Computed values

gas-phase reaction MoO2Br2 + Si(OH)(OSiH3)3 → MoO(OSi(OSiH3)3)(OH)Br2, second reactant: a molecular model of a lone silanol; surface modeled: silica | transition-state theory with Eckart tunneling on PBE0-D3(BJ)//ωB97X-D3(BJ) (remark: not checked against measurements) | log10 of the high-pressure-limit rate constant (cm³ molecule⁻¹ s⁻¹) at 100 °C: -24.8 | log10 of the high-pressure-limit rate constant (cm³ molecule⁻¹ s⁻¹) at 200 °C: -23.4 | log10 of the high-pressure-limit rate constant (cm³ molecule⁻¹ s⁻¹) at 300 °C: -22.5 | log10 of the high-pressure-limit rate constant (cm³ molecule⁻¹ s⁻¹) at 400 °C: -21.7
gas-phase silylation Rh(EtCp)(chd) + SiH4 → Rh(SiH3)(chd) + EtCpH, EtCpH: 1-ethylcyclopentadiene, chd: 1,3-cyclohexadiene | transition-state theory with Eckart tunneling on ωB97M-V//ωB97X-D3(BJ) (remark: not checked against measurements; part of the path wasn't followed, so the barrier may be higher) | log10 of the high-pressure-limit rate constant (cm³ molecule⁻¹ s⁻¹) at 100 °C: -33.4 | log10 of the high-pressure-limit rate constant (cm³ molecule⁻¹ s⁻¹) at 200 °C: -28.0 | log10 of the high-pressure-limit rate constant (cm³ molecule⁻¹ s⁻¹) at 300 °C: -25.2 | log10 of the high-pressure-limit rate constant (cm³ molecule⁻¹ s⁻¹) at 400 °C: -23.3